Calculated properties

According to DFT-PBEsol, a neutral N vacancy in HfZrCN (space group P3m1) (36-atom cell) has a density of states N(E) averaged over approximately E_F ± 0.4 eV of 0.306 states/eV per atom. According to DFT (r2SCAN), O_N (site 3 of 3) in Zr6CN3 (space group No. 146) (1 in 12) has a density of states N(E) averaged over approximately E_F ± 0.4 eV of 0.494 states/eV per atom. At the DFT-PBE level, Al5Ta3 (space group No. 47) (under +1.2% of biaxial strain in the (010) plane) shows a density of states N(E) averaged over approximately E_F ± 0.4 eV of 0.486 states/eV per atom. At the DFT-PBEsol level, Se_S in NbTaS8 (space group No. 89) (12.5% Se) shows a density of states N(E) averaged over approximately E_F ± 0.4 eV of 0.241 states/eV per atom. At the DFT-PBEsol level, a sheet of Hf3ZrSe7Te (remark: doubtful) shows a density of states N(E) averaged over approximately E_F ± 0.4 eV of 0.134 states/eV per atom. At the vdW-DF-cx level, Al2RhLi (space group No. 225) shows a density of states N(E) averaged over approximately E_F ± 0.4 eV of 0.372 states/eV per atom. At the DFT (r2SCAN) level, bcc Fe shows a density of states N(E) averaged over approximately E_F ± 0.4 eV of 0.737 states/eV per atom, a spin polarization P close to the Fermi level of -61.03 %, an arithmetic mean of the Voigt and Reuss shear moduli of 67.53 GPa, a Young's modulus (Voigt–Reuss–Hill average) of 178.9 GPa, a c11 of 215.8 GPa and a c12 of 146.5 GPa. Experiment gives it a shear modulus of 82 GPa (α, 293 K), a Young's modulus of 211.4 GPa (293 K, soft iron), a C11 of 230 GPa (bcc) and a C12 of 146 GPa (α, 298 K). At the optB88-vdW level, As_Te (site 2 of 4) in Pt4SSe3Te4 (space group No. 156) (25% As) shows a density of states N(E) averaged over approximately E_F ± 0.4 eV of 0.363 states/eV per atom. At the DFT-PBEsol level, Cl_O (site 2 of 4) in TaHf2Sr3O9 (space group No. 123) (1 in 18) (remark: doubtful: the average over energy may be far from the value at the Fermi level itself, and can even change the other way) shows a density of states N(E) averaged over approximately E_F ± 0.4 eV of 0.161 states/eV per atom. According to DFT (r2SCAN), Nb_Mo (site 1 of 3) in MoTiN2 (space group No. 174) (11.1% Nb) has a density of states N(E) averaged over approximately E_F ± 0.4 eV of 0.164 states/eV per atom. According to DFT (r2SCAN), PrCeH6 (space group No. 123) (remark: doubtful) has a density of states N(E) averaged over approximately E_F ± 0.4 eV of 1.012 states/eV per atom and a spin polarization P close to the Fermi level of 98.31 %. At the PW91 level, Al7Cu (space group No. 10) shows a density of states N(E) averaged over approximately E_F ± 0.4 eV of 0.384 states/eV per atom. According to DFT-PBEsol, V_O⁰ (next to 2 Ge and 1 W) in WGe2SiO8 (space group No. 71) (24-atom cell) has a density of states N(E) averaged over approximately E_F ± 0.4 eV of 0.243 states/eV per atom. According to DFT (r2SCAN), Ba substituting for Na (11-fold site) in Na5Cd2As3 (space group I4/mmm) (10% Ba) has a density of states N(E) averaged over approximately E_F ± 0.4 eV of 0.163 states/eV per atom. According to DFT (r2SCAN), WCoP (space group No. 62) has a density of states N(E) averaged over approximately E_F ± 0.4 eV of 0.567 states/eV per atom. According to DFT (r2SCAN), MnFe2Pd2Ni7 (space group Pm) has a density of states N(E) averaged over approximately E_F ± 0.4 eV of 0.564 states/eV per atom, a spin polarization P close to the Fermi level of -48.28 % and a max. atomic spin moment m_s of 3.796 μ_B.